DFT results

Calculations on the reaction H2S(g) → SH* + H* (dissociative adsorption; SH goes to the In atom and H to the P atom) at two bonded surface atoms (bare In and bare P) on clean (110) surface of InP (periodic cell with a 1.47 nm² cross section) with r2SCAN+rVV10 yield an out-of-plane dipole moment change per cell from the starting surface to the transition state (outward positive) of -0.10 e Å and a change in the cell's outward dipole (with the products adsorbed, from the surface before the step) of -0.22 e Å.
With r2SCAN-D4//PBE0-D3(BJ), we obtain for the gas-phase reaction TeHF → TeH + F (remark: spin-orbit coupling is treated only roughly) a bond dissociation enthalpy, ΔH_298 of 331.4 kJ/mol.
With r²SCAN, we obtain for an O atom (bonded to 1 In, 1 Ga and 1 Zn; 3.15 Å from the defect) at an O vacancy holding one H (charge +1; as H on metal; the missing O was bonded to 2 In and 2 Zn; nearest metals Zn at 2.0 Å, In at 2.1 Å, In at 2.4 Å, Zn at 2.6 Å and Zn at 3.1 Å) in non-crystalline In–Ga–Zn oxide with [In]:[Ga]:[Zn] = 3:1:1 (remark: such values missed their lab check; a learned potential made the glass) an electric quadrupole coupling constant C_Q of the O-17 nucleus of 4.43 MHz and a η$_Q$ of 0.56.
Calculations on SiClI$_2$ on Si-terminated CoSi$_2$(111) with r2SCAN+rVV10//rev-vdW-DF2 (remark: the same calculation in rev-vdW-DF2 missed its lab check) yield a ΔE$_{form}$ (ref. HCl(g), SiH$_4$(g), HI(g), H$_2$(g)) of -3.64 eV.
With DD-RSH-CAM, we obtain for Mg on the Cd site in hawleyite (CdS) (remark: a charge may not be stable) a transition level (2+/0) above E$_v$ of 0.12 eV and a transition level (2+/0) below E$_c$ of 2.56 eV.
With RPBE on rescaled r2SCAN geometries, we obtain for H trapped at a vacancy in Pt [Fm-3m] (remark: not checked against measurements; run without spin, though r2SCAN would give the crystal moments) a log10 of the vacancy-to-host-atom ratio at which half of the hydrogen is trapped at 100 °C of -6.8, a log10 of the vacancy-to-host-atom ratio at which half of the hydrogen is trapped at 400 °C of -3.7 and a log10 of the vacancy-to-host-atom ratio at which half of the hydrogen is trapped at 800 °C of -2.3.
Calculations on an O atom (bonded to 1 In and 2 Ga; 2.71 Å from the defect) at interstitial H (charge -1; as H on metal; nearest metals In at 1.8 Å, Ga at 2.1 Å, Ga at 2.6 Å, Ga at 2.8 Å and Ga at 2.8 Å) in amorphous InGaZnO4 (cooled at 3 K/ps) with r²SCAN (remark: such values missed their lab check; a learned potential made the glass; usually not the lowest form at this charge; includes a lasting rearrangement of the glass) yield an electric quadrupole coupling constant C_Q of the O-17 nucleus of 5.32 MHz and a η$_Q$ of 0.35.
With ωB97M-V/C-PCM//B3LYP-D4, we obtain for the aqueous cleavage of the Si-O bond of Si(OH)2F-OSi(OH)3 (a cluster model of SiO2) by OH⁻ (1 further explicit water, etchant at 1 mol/L, associative path) (remark: this method missed its lab check; the change with temperature is unreliable; with so few waters the separated reactants lie too high, so the etchant seems too reactive) a log10 of the per-bond transition state theory rate in s⁻¹ at 80 °C in 1 M etchant of 6.5.
With r2SCAN+rVV10, we obtain for a Cl atom (no bond to the surface; accepting 4 H bonds from O) of reacted Si2Cl6 (split into Cl5Si2 (on O) and Cl (with no bond to the surface)) on HfO$_2$ (amorphous, 6.7 surface OH per nm²) (surface concentration Γ = 0.84 nm⁻²) (remark: one small patch, and a learned potential made the glass; other products may be lower) a shortest H···acceptor distance among hydrogen bonds accepted from O of 1.98 Å and a Δz above the uppermost heavy atom of the adsorbate-free surface of 0.0 Å.
Calculations on V_O in amorphous In-Ga-Zn-O (In:Ga:Zn = 1:1:2 at. ratio) (simulation cell of 162 atoms, sample ID 2) with HISS + transition-state theory with r2SCAN prefactors (remark: a learned potential made the glass; not checked against measurements; the highest saddle's energy is only estimated) yield a log10 D (cm²/s) at 100 °C, q = +2 of -20.6, a log10 D (cm²/s) at 200 °C, q = +2 of -16.5, a log10 D (cm²/s) at 300 °C, q = +2 of -13.8 and a log10 D (cm²/s) at 400 °C, q = +2 of -12.0.
With B2GP-PLYP-D3(BJ)//ωB97X-D3(BJ), we obtain for gaseous COCl2 (name: carbonyl chloride) (remark: not checked against measurements) an electron affinity (adiabatic) of 1.26 eV and an E(neutral) − E(anion) at the anion's equilibrium geometry of 3.49 eV.
Calculations on the (112) surface of tetragonal (P42/nmc) Hf0.5Zr0.5O2 (indexed on the primitive cell, bare, lowest termination found) with r2SCAN+rVV10 (remark: not checked against measurements) yield a surface energy of 1.94 J/m².
Calculations on the gas-phase dissociative ionization e⁻ + BH3(OH2) → BH3⁺ + H2O + 2 e⁻ with ωB97M-V//ωB97X-D3(BJ) (remark: not checked against measurements) yield a 0 K thermochemical threshold energy of 12.35 eV.
Calculations on the reaction GeH3(g) + H* → GeH4(g) (abstraction by a radical) at a surface Ge atom on H-covered Ge(111) (1.25 nm² cell) with transition-state theory on r2SCAN+rVV10 (remark: this method missed its lab check on barriers) yield a log10 of the gas-surface reaction rate in s⁻¹ per free site at a reactant gas pressure of 1 Torr and 300 °C of 3.4, a log10 of the gas-surface reaction rate in s⁻¹ per free site at a reactant gas pressure of 1 Torr and 400 °C of 3.5 and a log10 of the gas-surface reaction rate in s⁻¹ per free site at a reactant gas pressure of 1 Torr and 500 °C of 3.7.
Calculations on a Zn atom (bonded to 4 O; 3.73 Å from the defect) at an O vacancy (charge +2; the missing O was bonded to 1 Ga and 3 Zn; nearest metals Zn at 1.8 Å, Zn at 2.3 Å, Zn at 2.3 Å, Ga at 2.3 Å and Ga at 3.2 Å) in non-crystalline In–Ga–Zn oxide with [In]:[Ga]:[Zn] = 1:1:4 with r²SCAN (remark: not checked against measurements; a learned potential made the glass; includes a lasting rearrangement of the glass; without the cell's charged background, about 0.2 eV higher per unit of positive charge; with the core hole its sign may differ) yield a Zn 1s XPS binding energy shift (initial-state approximation) referenced to the mean of all Zn sites in the defect-free film of 0.36 eV and a ΔE$_B$(Zn 1s, initial state) with respect to the same site in the defect-free cell of 0.06 eV.
With r²SCAN, we obtain for hcp-Ru STGB (10$\bar{1}$2)[1$\bar{2}$10] with Cu solute (replacing ruthenium 1.9 Å from the grain-boundary plane, one solute atom for every 0.69 nm²) (remark: this method missed its lab check) an impurity segregation energy with respect to the substitutional position in bulk Ru (negative = attractive) of -0.27 eV.
With ωB97X-D3(BJ), we obtain for gaseous TiCl(OH) (name: chloro(hydroxo)titanium) a zero-point energy E$_{ZP}$ of 0.374 eV.
Calculations on a C atom (in C4H12NO3Si; bonded to 3 H and Si) of the adsorbed product of the step O-SiMe2(NMe2)* + O3 → O-SiMe(NMe2)(CH2-OOOH)* (earlier: SiMe2(NMe2)2 binds at O-H and loses NMe2 as HNMe2) on α-cristobalite SiO$_2$(101) with 4.9 Q³ silanols/nm² (surface concentration Γ = 0.61 nm⁻²) with r2SCAN on r2SCAN+rVV10 geometries (remark: the product may have lower forms) yield a ground-state q$_{Bader}$(C) of -0.78 e, a q$_{Bader}$(C) with the core hole (hole charge included) of -1.43 e and a ΔN$_{Bader}$ of the adsorbate (core-hole state minus ground state, overestimates charge transfer) of 0.08.
Calculations on wurtzite AlN with Sr on 12.5% of the cation sites and Ti on 12.5% of the cation sites (stress-free, one quasi-random Al36Sr6Ti6N48 cell) with r²SCAN (remark: not checked against measurements) yield a cell parameter a of 3.243 Å and a cell parameter c of 5.131 Å.
Calculations on a Zn atom (bonded to 4 O; 3.29 Å from the defect) at an O vacancy (charge +2; the missing O was bonded to 1 In and 2 Ga; nearest metals Ga at 2.6 Å, In at 2.7 Å, Ga at 2.8 Å, Zn at 3.3 Å and Ga at 3.3 Å) in non-crystalline In–Ga–Zn oxide with [In]:[Ga]:[Zn] = 2:1:2 with r²SCAN (remark: such values missed their lab check; a learned potential made the glass; the sign means little, as η is near 1) yield a zinc-67 quadrupolar coupling C_Q of -19.3 MHz and a η$_Q$ of 0.93.
With PBE0-D3(BJ)//ωB97X-D3(BJ), we obtain for the gas-phase dissociation WF6 → WF5 + F (remark: not checked against measurements) a dissociation energy at 0 K of 4.95 eV.
With PBE0-D3(BJ)/SMD//B3LYP-D4, we obtain for the aqueous reaction H2O + [SiF3(OB(OH)3)]⁻ → [B(OH)4]⁻ + SiF3(OH) (undissociated molecules at 1 mol/L in pure water, no explicit solvent) (remark: checked against only a few measurements) a change in Gibbs energy on reaction at 25 °C of 25.8 kJ/mol.
Calculations on an ordered monolayer of the silanetriol C12H28O3Si (O-H* + R-Si(OH)3 → O-Si(OH)2R* + H2O, R = dodecyl) on 4H-SiC(0001), with one OH on each top Si atom (packing density 4.07 molecules/nm², 1 per supercell) with r2SCAN+rVV10 on rev-vdW-DF2 geometries (remark: this kind of calculation missed its lab check; on the hexagonally stacked one of this polytype's two terraces; such changes were mostly too negative; the silanes aren't cross-linked) yield a change in work function after coating, taken as the vacuum-level step with band bending neglected of 0.40 eV.
Calculations on one lithium atom on free-standing monolayer 1H-WSe$_2$ with a vacancy of one tungsten and three of its selenium neighbours (cut from the upper face) with r2SCAN+rVV10 (remark: not checked against measurements; leaving the opening costs more) yield a through-sheet diffusion barrier from above, starting at the landing site of 0.25 eV and an out-of-plane diffusion barrier across the sheet from the bottom side, from the landing site of 0.16 eV.
With HSE06 on r2SCAN+rVV10 geometries, we obtain for Pca2₁ HfO$_2$ with 18.8% Lu on cation sites, compensated by vacancies on 4.69% of O sites (0 GPa, one Hf$_{26}$Lu$_6$O$_{61}$ quasirandom supercell, lowest of the unconstrained ferroelectric switching paths found, 32 formula units) (remark: not checked against measurements; the polar phase is strongly distorted; a more distorted form of the stress-free polar phase is lower) a polarisation switching barrier of 64.4 meV per formula unit.
With rev-vdW-DF2, we obtain for CpH adsorbed on Sc/Si-terminated ScSi(010) (axes c < a < b) (remark: this method missed its lab check) an E$_{ads}$ (negative if bound) of -1.43 eV and a formation energy referenced to gas-phase CH$_4$ and H$_2$ of 4.57 eV.
With r2SCAN+rVV10, we obtain for a single Ir adatom on Ir(111) with a quarter monolayer of N (remark: the added element's arrangement is assumed) a nearest N neighbor distance at the minimum-energy binding site of 1.77 Å, an adatom height at the lowest-energy site, relative to the outermost atom of the clean surface of 0.90 Å, a Bader charge at the most stable site of 0.35 e and an adatom spin moment magnitude (Hirshfeld) at the preferred adsorption site of 0.00 Bohr magnetons.
With r2SCAN+rVV10, we obtain for a (100)-oriented tetragonal ZrO$_2$ film (P42/nmc) sandwiched between short-circuited titanium-terminated TiN(111) electrodes (8 cation planes thick, clamped to the polar phase's lattice, pseudocubic indices, fourfold axis in the plane along the polar phase's long axis, rock-salt TiN strained to fit the film, abrupt single-domain model) (remark: not checked against measurements; a band edge is near the Fermi level in r2SCAN+rVV10, so carriers may spill into the film) a part of the energy relative to the polar capacitor that comes from the two interfaces and the field of -0.34 J/m².
Calculations on a Zn atom (neighbours O at 2.01, 2.08 and 2.11 Å; H at 1.70 Å; nearest metal Ga at 2.97 Å; 1.7 Å from the defect) at interstitial H (charge -1; as H on metal; nearest metals Zn at 1.7 Å, Zn at 1.7 Å, Zn at 2.9 Å, Ga at 3.0 Å and Zn at 3.3 Å) in non-crystalline In–Ga–Zn oxide with [In]:[Ga]:[Zn] = 1:3:6 with r²SCAN (remark: such values missed their lab check; a learned potential made the glass; usually not the lowest form at this charge; includes a lasting rearrangement of the glass) yield a zinc-67 quadrupolar coupling C_Q of -12.1 MHz and a η$_Q$ of 0.56.
With GGA-PBEsol, we obtain for CaF$_2$ [Fm$\bar{3}$m] (fluorite structure, uniaxial tension along [110], all other stress components relaxed) (remark: past the first instability in r2SCAN) a true stress at 27.5% elongation of 11.5 GPa and a true stress at 30% elongation of 11.3 GPa.
Calculations on the reaction NiCp(NO)* + H* → Ni(NO)* + CpH* on Al/Ni-terminated NiAl(110) with r2SCAN+rVV10//rev-vdW-DF2 (remark: the same calculation in rev-vdW-DF2 missed its lab check; the saddle is only one stage's, and another may be higher; DFT didn't follow the whole path) yield an activation energy relative to the separately adsorbed reactants of 2.49 eV.
With HSE06 on r2SCAN+rVV10 geometries, we obtain for tetragonal (P42/nmc) HfO2 with Sc on 12.5% of the cation sites and F on 6.25% of the anion sites (stress-free, one quasi-random Hf28Sc4O60F4 cell) (remark: not checked against measurements; the tetragonal cell is distorted, and is tetragonal only on average) a computed electronic band gap (counting any defect levels) of 6.14 eV.